hexagonal calcium fluoride (P-62m, no. 189); r2SCAN meta-GGA; K0: 98 GPa [experiment: CaF2 (cubic, Fm-3m): bulk modulus 88 GPa (polycrystal, 293 K)]